beta-Ga2O3 in C2/m, monoclinic, As_{O}, charge +2, spin 1/2, on the O site with 3 Ga at a mean 1.91 Å, about C1 symmetry, nucleus: O with 1 As at 1.83 Å and 2 Ga at 1.93 to 2.13 Å, 1.83 Å from the atom with the most spin / r2SCAN on HSE06 geometries (remark: this charge is never the stable one) / electric quadrupole interaction constant eQV_zz/h of O-17 -6.43 MHz / net spin within the atom's Voronoi cell 0.055 electrons
dissociation of adsorbed C2H6 into 2 adsorbed CH3 on Ru(10-11) / harmonic transition-state theory on RPBE//rev-vdW-DF2 (remark: only an estimate, as no saddle converged) / log₁₀(k_−1/s⁻¹), reverse step, per site with θ = 1 for each reacting adsorbate, T = 300 °C -5.7 / log10 of the reaction probability per gas-surface collision at 300 °C -20.2
amorphous HfO2 with 6.7 OH per nm², HfI4 adsorbed on a full inhibitor layer of ethanol (bound by EtOH + OH* → C2H5O* + H2O; 5.9 per nm²), 1.19 nm² cell / r2SCAN+rVV10 (remark: not checked against measurements; one patch of a glass that a learned potential made) / ΔE_ads for the molecularly adsorbed state (negative = stable) -0.69 eV
C in Fd-3m, cubic, cleavage along the (111) plane, cut across the 1.54 Å interlayer gap / DFT (r2SCAN) / cleavage stress σ at an opening of 0.15 Å (unrelaxed) 71.9 GPa / cleavage stress σ at an opening of 0.3 Å (unrelaxed) 99.8 GPa / cleavage stress σ at an opening of 0.45 Å (unrelaxed) 106.8 GPa / cleavage stress σ at an opening of 0.6 Å (unrelaxed) 103.9 GPa / cleavage stress σ at an opening of 0.8 Å (unrelaxed) 93.3 GPa / cleavage stress σ at an opening of 1.05 Å (unrelaxed) 59.7 GPa
cluster of 4 iridium atoms on the otherwise adsorbate-free (110) face of rutile TiO2, unreacted adsorbed state / r2SCAN+rVV10 (remark: this method missed its lab check; depends on the slab's thickness) / energy of the heaped or upright form less the flat-lying form 0.26 eV
pseudomorphic V on single-layer MoS2 / DFT-PBEsol (remark: the same calculation in r2SCAN+rVV10 missed its lab check on wetting; the program warned about an electronic state) / adsorption energy per atom of the first monolayer, free-atom reference (positive = exothermic) 4.50 eV
wurtzite Al0.75Sc0.25N with La on 16.7% of the cation sites, (0001) film at +3% biaxial strain, one quasi-random Al28Sc12La8N48 cell / DFT (LDA) (remark: the same calculation in r2SCAN+rVV10 missed its lab check) / ε∞ (E ⊥ c) 6.26 / ε_∞ parallel to c 6.47
the gas-phase ion-pair formation e⁻ + MoPhCl5 → MoPhCl4⁺ (rearranged) + Cl⁻ + e⁻ / B2GP-PLYP-D3(BJ)//ωB97X-D3(BJ) (remark: not checked against measurements) / minimum energy thermochemically required for the reaction at 0 K 5.75 eV
interstitial H in amorphous In-Ga-Zn oxide (In:Ga:Zn = 5:1:3), 168-atom sample no. 2, Fermi level at the conduction band minimum, against ½H2 / HISS (remark: a learned potential made the glass; not checked against measurements) / min. E_f over sites (charge state +1) -1.27 eV / formation energy at the most stable site in charge state -1 (hydride only at charge -1) -0.07 eV
transgranular (lattice) diffusion of In in fcc Cu / RPBE (remark: the same calculation in r2SCAN missed its lab check) / activation energy for diffusion (including any defect formation energy) 1.46 eV
interstitial Au in amorphous Cu50Ta50, relaxed from the largest voids, site-averaged / PBEsol on r2SCAN geometries (remark: not checked against measurements; a learned potential made the glass) / E_sol (ref. bulk Au) 0.22 eV / solution energy at the easiest hop's saddle against bulk Au 1.58 eV
an isolated pair of neutral As and Tc atoms, lowest electronic state found, relative to the separate atoms / scalar-relativistic ωB97M-V (remark: not checked against measurements) / interaction energy at a separation of 0.7 Å 654.0 eV / interaction energy at a separation of 0.8 Å 399.2 eV / interaction energy at a separation of 0.9 Å 252.5 eV / interaction energy at a separation of 1 Å 161.3 eV / interaction energy at a separation of 1.1 Å 102.9 eV / interaction energy at a separation of 1.2 Å 65.05 eV